formula & symmetry & system & theory & remark & result \\
\hline
Mo3W2V3 & Immm & - & PET-OMat-S (machine-learned potential) & - & V/N 15.0 A^3/atom \\
Ni2PdCo2 & R-3m & - & EAM (force field) & - & elastic stiffness constant C44 49.73 GPa; Voigt-Reuss-Hill Poisson ratio ν_VRH 0.340; vL (polycrystal) 5.036 km/s; transverse sound velocity vt of the polycrystalline aggregate 2.478 km/s; θD^el 361.9 K \\
Ni2Si & P-62m & substitutional aluminum on the silicon site (11-fold site), 1 in 9 & BEEF-vdW & doubtful: it includes the strain energy of another functional's geometry & substitutional energy 0.19 eV \\
W3TaS4Se4 & Pmm2 & neutral antisite selenium on the sulfur sublattice (next to 1 Ta and 2 W), 24-atom cell & r²SCAN+D3(BJ) & - & mean outward relaxation of the nearest neighbours around the defect 0.050 angstrom; largest displacement of a host atom 0.069 angstrom \\